Q: What does r2SCAN meta-GGA give for Ge [Fd-3m] (under a constant hydrostatic pressure of 8 GPa, in tension along [111], other stresses relaxed, stress and strain counted from the hydrostatic state)?
A: The smallest germanium–germanium separation at maximum stress between atoms that were neighbours at zero strain is 2.43 angstrom and the length of the longest original Ge–Ge bond at the stress maximum is 2.73 angstrom.